{"compound": "Ru atom inserted into amorphous GeSe", "system": "charge state 0, averaged over cells", "method": "r2SCAN+rVV10 on r2SCAN geometries", "remark": "not checked against measurements; a learned potential made the glass; a saddle is unconfirmed", "barrier to migrate 10 Å from its lowest site [eV]": 2.78}
{"compound": "an extra Mo atom in amorphous ZrO2", "system": "charge 0, mean over cells", "method": "r²SCAN", "remark": "not checked against measurements; a learned potential made the glass; an electronic state is unsure", "barrier to migrate 10 Å from its lowest site [eV]": 3.34}
{"compound": "an extra Ir atom in amorphous ZrO2", "system": "charge 0, mean over cells", "method": "r²SCAN", "remark": "not checked against measurements; a learned potential made the glass; a lower path may be missing", "barrier to migrate 10 Å from its lowest site [eV]": 2.64}
{"compound": "one additional Ir atom in a low-density amorphous SiO2 network", "system": "charge state 0, averaged over cells", "method": "r2SCAN+rVV10 on r2SCAN geometries", "remark": "not checked against measurements; the glass is a bond-switching model", "barrier to migrate 10 Å from its lowest site [eV]": 2.39}
{"compound": "an extra Rh atom in amorphous Si2N2O", "system": "charge 0, mean over cells", "method": "DD-PBE0 on r2SCAN geometries", "remark": "not checked against measurements; a learned potential made the glass; the guest binds to a flaw of the glass in some cells; a lower path may be missing", "barrier to migrate 10 Å from its lowest site [eV]": 2.37}
{"compound": "an extra Rh atom in amorphous CaMgSi2O6", "system": "charge 0, mean over cells", "method": "DD-PBE0 on r2SCAN geometries", "remark": "not checked against measurements; a learned potential made the glass; a lower path may be missing", "barrier to migrate 10 Å from its lowest site [eV]": 1.86}
{"compound": "an extra Rh atom in amorphous AlN", "system": "charge 0, mean over cells", "method": "DD-PBE0 on r2SCAN geometries", "remark": "not checked against measurements; a learned potential made the glass", "barrier to migrate 10 Å from its lowest site [eV]": 3.23}
{"compound": "interstitial Mo in a-SiCN:H with 21 at.% H", "system": "charge state +1, averaged over cells", "method": "r2SCAN+rVV10 on r2SCAN geometries", "remark": "not checked against measurements; the glass is a bond-switching model; an electronic state is unsure; the guest binds to a flaw of the glass in some cells; charge or spin leaves the guest in some cells", "barrier to migrate 10 Å from its lowest site [eV]": 4.50}